DFT results

## BiFeO3 (No. 160)
r²SCAN+U results
magnetic moment: 0.00 μ_B/atom
experimental value: BiFeO3 (perovskite): saturation moment per atom 0.01 μB (in a saturating field, 5 K, weak ferromagnetism of canted antiferromagnet, epitaxial film, SQUID magnetometry)